DFT results

When the (11-20) facet of AlAgCo (P3m1) (film thickness 5.6 Å) is calculated with MACE-MPA-0 (machine-learned potential), the surface energy is 1.14 J/m².
When the (001) facet of In2PtSr (Cmcm) (film thickness 16.0 Å) is calculated with MACE-MPA-0 (machine-learned potential), the surface energy is 0.74 J/m².
We ran r²SCAN on the (11-20) facet of SnCdPbTe3 (P3m1) (film thickness 8.8 Å) and found that its surface energy is 0.18 J/m².
We ran GGA-PBE on the (11-20) facet of CaGeSi (R3m) (film thickness 9.8 Å) and found that its surface energy is 0.87 J/m².
We ran PBE+D3 on the (001) facet of rocksalt NaBr (film thickness 5.9 Å) (remark: doubtful: it includes the strain energy of another functional's geometry) and found that its surface energy is 0.26 J/m². Experimentally, it has a surface energy of 0.178 J/m² ((001) face, extrapolated to 0 K, cleavage or contact angle).
When the (001) surface of GeSiO4 (P21) (7.1 Å film) is calculated with GGA-PBE, the surface energy is 1.45 J/m².
When the (10-10) surface of LiSbTe2 (P-3m1) (3.7 Å film) is calculated with PET-OMAD-S (machine-learned potential), the surface energy is 0.41 J/m².
When the (110) facet of AlCuCo (F-43m) (film thickness 3.9 Å) is calculated with GGA-PBE, the surface energy is 1.17 J/m².
We ran GGA-PBE on the (010) surface of Ge2Sc2Se2Te3 (Cm) (8.5 Å film) (remark: doubtful: it includes the strain energy of another functional's geometry) and found that its surface energy is 0.20 J/m².
When the (10-10) surface of Sr2MgH6 (P-3m1) (14.1 Å film) is calculated with GGA-PBE (remark: doubtful: it includes the strain energy of another functional's geometry), the surface energy is 0.66 J/m².
When the (010) facet of Al2PtTa (Pmc2_1) (film thickness 11.3 Å) is calculated with PET-OMat-S (machine-learned potential), the surface energy is 2.10 J/m².
When the (100) facet of CuLaOSe (P4/nmm) (film thickness 8.0 Å) is calculated with GGA-PBE (remark: doubtful: it includes the strain energy of another functional's geometry), the surface energy is 0.65 J/m².
When the (0001) facet of Cu3InO2 (R-3m) (film thickness 13.1 Å) is calculated with GGA-PBE (remark: doubtful: it includes the strain energy of another functional's geometry), the surface energy is 0.04 J/m².
When the (010) surface of SrGa2Al2 (Imm2) (8.9 Å film) is calculated with GGA-PBE (remark: doubtful: it includes the strain energy of another functional's geometry), the surface energy is 0.75 J/m².
When the (001) facet of orthorhombic PtSi (Pnma) (film thickness 5.9 Å) is calculated with GGA-PBEsol, the surface energy is 1.69 J/m².
We ran r²SCAN on the (010) surface of InGaN2 (R-3m) (4.8 Å film) and found that its surface energy is 1.95 J/m².